First-principles data

Q: What does SCAN+rVV10 give for tetragonal LaTi2SnC [P4/mmm]?
A: The net magnetic moment is 0.47 μB/atom.

Task: estimate the MACE-MPA-0+D3(BJ) (machine-learned potential) result for rhombohedral Ca2LaNbO6 [R-3].
Answer: elastic constant C44 49.71 GPa, Poisson's ratio (Hill average) 0.303, longitudinal speed of sound in a polycrystal 6.535 km/s, transverse speed of sound in a polycrystal 3.475 km/s and elastic Debye temperature 473.7 K